a (0001)-oriented hexagonal TaRu3 surface (space group P-6m2) was studied in RPBE, where its Ead of H using RPBE equals -0.54 eV. The (110) surface of zinc-blende BeS (space group F-43m) was studied in RPBE, where its Ead of H using RPBE equals 1.98 eV. Cu13Ge2 (space group P-1) was studied in RPBE (remark: relaxed again to a volume 8% larger than its try's), where its Ead of H using RPBE equals -0.14 eV, its *OH adsorption energy ΔE from RPBE equals 0.18 eV and its E_ads(H) − E_ads(OH) (RPBE) equals -0.33 eV. Within RPBE, orthorhombic TaNbBC (space group Cmcm) is found to have an Ead of H using RPBE of -0.44 eV. Within RPBE, a (112)-oriented tetragonal NiPt5GaAl surface (space group P4/mmm) is found to have an Ead of H using RPBE of -0.49 eV, a *OH adsorption energy ΔE from RPBE of 0.08 eV and an E_ads(H) − E_ads(OH) (RPBE) of -0.58 eV. a (110)-oriented orthorhombic CoRhGe2 surface (space group Pmc21) was studied in RPBE, where its Ead of H using RPBE equals -0.22 eV, its Ead of S using RPBE equals -0.74 eV and its difference in energy of adsorption (H minus S) at the GGA-RPBE level equals 0.52 eV. Within RPBE, a (11-1)-oriented monoclinic MgRhCuCdSb2 surface (space group Cc) is found to have an Ead of H using RPBE of -0.17 eV. Within RPBE, the (001) surface of Pd5Pb (space group C2/m) (slab: large) is found to have an Ead of H using RPBE of 0.12 eV, an Ead of S using RPBE of 0.05 eV and a difference in energy of adsorption (H minus S) at the GGA-RPBE level of 0.07 eV. The (11-1) facet of monoclinic V5S8 (pentavanadium octasulfide) (space group C2/m) was studied in RPBE (remark: relaxed again into space group P-1), where its Ead of H using RPBE equals 0.06 eV. Within RPBE, a (110)-oriented tetragonal Ni2Cu2Zn3Ge surface (space group P4/mmm) (remark: relaxed again to a volume 10% larger than its try's) is found to have an Ead of H using RPBE of -0.12 eV. Within RPBE, the (100) facet of orthorhombic Ni2Ge (dinickel germanide) (space group Pnma) is found to have an Ead of H using RPBE of -0.04 eV, an Ead of S using RPBE of -0.85 eV and a difference in energy of adsorption (H minus S) at the GGA-RPBE level of 0.81 eV. The (101) surface of Ni2Pt9CuZn3Al (space group P4/mmm) was studied in RPBE, where its Ead of H using RPBE equals -0.54 eV, its *OH adsorption energy ΔE from RPBE equals -0.02 eV and its E_ads(H) − E_ads(OH) (RPBE) equals -0.52 eV. tetragonal RuIrGa2 (space group P4/mmm) (slab: large) was studied in RPBE, where its Ead of H using RPBE equals -0.52 eV, its Ead of S using RPBE equals -1.45 eV and its difference in energy of adsorption (H minus S) at the GGA-RPBE level equals 0.93 eV. a (001)-oriented monoclinic TaMo7PdAu3 surface (space group C2/m) (slab: large) was studied in RPBE, where its Ead of H using RPBE equals 0.24 eV, its *CO adsorption energy ΔE from RPBE equals -0.61 eV and its E_ads(H) − E_ads(CO) (RPBE) equals 0.85 eV. a (001)-oriented tetragonal TiMoC surface (space group P4/nmm) (slab: large) was studied in RPBE, where its Ead of H using RPBE equals -0.66 eV, its Ead of S using RPBE equals -3.00 eV and its difference in energy of adsorption (H minus S) at the GGA-RPBE level equals 2.34 eV. Within RPBE, a (001)-oriented triclinic Ac6PdI10 surface (space group P-1) (remark: relaxed again to a volume 21% larger than its try's) is found to have an Ead of H using RPBE of -0.26 eV. The (001) surface of Ti8Ta24CuHg7 (space group P4mm) was studied in RPBE, where its Ead of H using RPBE equals -0.23 eV, its *OH adsorption energy ΔE from RPBE equals -0.41 eV and its E_ads(H) − E_ads(OH) (RPBE) equals 0.17 eV. Within RPBE, the (20-1) surface of La4IrO7 (space group C2/m) is found to have an Ead of H using RPBE of -0.57 eV. Within RPBE, a (011)-oriented orthorhombic Nb2Mn4Si5 surface (space group Ibam) is found to have an Ead of H using RPBE of -0.66 eV, an Ead of N using RPBE of -1.12 eV and a difference in energy of adsorption (H minus N) at the GGA-RPBE level of 0.45 eV. Within RPBE, the (010) facet of liebenbergite (dinickel orthosilicate) is found to have an Ead of H using RPBE of -0.21 eV. a (11-20)-oriented hexagonal Ni2TiGe surface (space group P63/mmc) was studied in RPBE, where its Ead of H using RPBE equals -0.70 eV, its *OH adsorption energy ΔE from RPBE equals -1.00 eV and its E_ads(H) − E_ads(OH) (RPBE) equals 0.29 eV. Within RPBE, a (112)-oriented tetragonal Ru2TaSn surface (space group I4/mmm) (slab: large) is found to have an Ead of H using RPBE of -0.51 eV, a *OH adsorption energy ΔE from RPBE of -1.05 eV and an E_ads(H) − E_ads(OH) (RPBE) of 0.54 eV. Within RPBE, orthorhombic Mg2Cu (space group Fddd) is found to have an Ead of H using RPBE of -0.23 eV. a (010)-oriented monoclinic FeCoSi2 surface (space group P21) (slab: large) was studied in RPBE, where its Ead of H using RPBE equals -0.20 eV, its Ead of Cl using RPBE equals -0.99 eV and its difference in energy of adsorption (H minus Cl) at the GGA-RPBE level equals 0.79 eV. Within RPBE, a (111)-oriented orthorhombic Pd13Tl3 surface (space group Amm2) is found to have an Ead of H using RPBE of -0.49 eV, a *OH adsorption energy ΔE from RPBE of 0.68 eV and an E_ads(H) − E_ads(OH) (RPBE) of -1.17 eV. Within RPBE, a (110)-oriented tetragonal Nb4CrSb4 surface (space group I4/m) (slab: large) is found to have an Ead of H using RPBE of 0.46 eV, a *OH adsorption energy ΔE from RPBE of -0.42 eV and an E_ads(H) − E_ads(OH) (RPBE) of 0.88 eV. Within RPBE, NiRhCu2ZnAl3 (space group R3m) is found to have an Ead of H using RPBE of -0.14 eV. Within RPBE, the (10-11) facet of hexagonal MoAs (molybdenum monoarsenide) (space group P-6m2) (slab: large) is found to have an Ead of H using RPBE of -0.36 eV, an Ead of N using RPBE of -0.17 eV and a difference in energy of adsorption (H minus N) at the GGA-RPBE level of -0.19 eV. Within RPBE, the (010) surface of TiAlSi (space group Cmcm) (slab: large) is found to have an Ead of H using RPBE of 0.18 eV. a (110)-oriented cubic ordered NiGa0.5Al0.5 surface (space group Fm-3m) (slab: large) was studied in RPBE, where its Ead of H using RPBE equals -0.21 eV, its *CH3 adsorption energy ΔE from RPBE equals 1.04 eV and its E_ads(H) − E_ads(CH3) (RPBE) equals -1.25 eV. Within RPBE, monoclinic ordered Hf0.5Zr0.5O2 (space group P2/c) is found to have an Ead of H using RPBE of 1.33 eV. Within RPBE, a (110)-oriented tetragonal ordered NiGa0.25Al0.75 surface (space group P4/mmm) is found to have an Ead of H using RPBE of -0.16 eV, a *CH3 adsorption energy ΔE from RPBE of 1.13 eV and an E_ads(H) − E_ads(CH3) (RPBE) of -1.29 eV.